{"formula": "LaRh₂Si₂P", "sg": "No. 139", "xc": "HSE06 hybrid DFT", "calculated E_g [eV]": 0.0}
{"formula": "Ba₃SrNb₂O₉", "sg": "No. 164", "case": "+3% uniaxial deformation along [112̄0]", "xc": "DD-RSH-CAM", "calculated E_g [eV]": 5.6}
{"formula": "SrAgP", "sg": "No. 194", "xc": "PBEsol+D3(BJ)", "calculated E_g [eV]": 0.2}
{"formula": "Li₃Ga₃SSe₅", "sg": "No. 8", "xc": "HSE06+D3(BJ)", "calculated E_g [eV]": 0.0}
{"formula": "RaSr2Se3", "sg": "P-3m1", "case": "+1% biaxial strain in the (11-20) plane", "xc": "M05-2X", "calculated E_g [eV]": 5.2}
{"formula": "AsSeCl", "sg": "P3m1", "xc": "r2SCAN+D3(BJ)", "calculated E_g [eV]": 1.3}
{"formula": "Lu2NbPO8", "sg": "P-42m", "xc": "HSE06 hybrid DFT", "calculated E_g [eV]": 5.0}
{"formula": "Co₄Ni₅", "sg": "No. 139", "xc": "HSE06 hybrid DFT", "calculated E_g [eV]": 0.0}
{"formula": "ZnAu", "sg": "No. 166", "case": "2/2 SL", "xc": "r2SCAN+SOC", "calculated E_g [eV]": 0.0, "measured": "ZnAu (CsCl type, Pm-3m): band gap 0 eV (a metal, no gap)"}
{"formula": "NbMo₂C", "sg": "No. 63", "xc": "HSE12s", "calculated E_g [eV]": 0.0}
{"formula": "TiVAlN", "sg": "No. 187", "xc": "HSE06 hybrid DFT", "calculated E_g [eV]": 0.0}
{"formula": "BaLu₂O₄", "sg": "No. 63", "xc": "r2SCAN meta-GGA", "calculated E_g [eV]": 3.2}
{"formula": "Tl₃FBr₂", "sg": "No. 71", "xc": "HSE06 hybrid DFT", "calculated E_g [eV]": 2.5}
{"formula": "TaRh₂Al", "sg": "No. 139", "xc": "HSE06 hybrid DFT", "calculated E_g [eV]": 0.0}
{"formula": "SrMgLa₂", "sg": "No. 25", "case": "lattice parameters set to CaMgLa₂ values", "xc": "HSE06 hybrid DFT", "calculated E_g [eV]": 0.0}
{"formula": "FeAgO₄", "sg": "No. 82", "case": "lattice parameters set to RuAgO₄ values", "xc": "OFR2", "calculated E_g [eV]": 0.0}
{"formula": "Mg4CdSe5", "sg": "R3m", "xc": "HSE06 hybrid DFT", "calculated E_g [eV]": 2.7}
{"formula": "CsNa₂RhCl₆", "sg": "No. 148", "case": "at a pressure of 8 GPa", "xc": "HSE06 hybrid DFT", "calculated E_g [eV]": 3.6}
{"formula": "TaTiC₂", "sg": "No. 187", "xc": "SOGGA", "calculated E_g [eV]": 0.0}
{"formula": "MgHgSiGeP₄", "sg": "No. 82", "xc": "HSE06 hybrid DFT", "calculated E_g [eV]": 2.1}
{"formula": "SnSi₅", "sg": "No. 119", "case": "+2.4% uniaxial deformation along [110]", "xc": "HSE06 hybrid DFT", "calculated E_g [eV]": 0.8}
{"formula": "LaAgOS", "sg": "P4/nmm", "xc": "evGW@r2SCAN", "calculated E_g [eV]": 2.7}
{"formula": "CaAgIn", "sg": "I4/mmm", "xc": "HSE06 hybrid DFT", "calculated E_g [eV]": 0.0}
{"formula": "GdScO₂", "sg": "No. 166", "xc": "HSE06 hybrid DFT", "calculated E_g [eV]": 0.0}